{"compound": "TiSn3Si4S16", "space_group": "I-4m2", "method": "PBE0", "remark": "doubtful: it includes the strain energy of another functional's geometry", "ΔH_mix relative to SnSiS4 (P-4m2) and TiSiS4 (P-4m2) [meV per atom]": 1.869}
{"compound": "Ti3SnSi4S16", "space_group": "I-4m2", "method": "PBE0", "remark": "doubtful: it includes the strain energy of another functional's geometry", "ΔH_mix relative to SnSiS4 (P-4m2) and TiSiS4 (P-4m2) [meV per atom]": 0.842}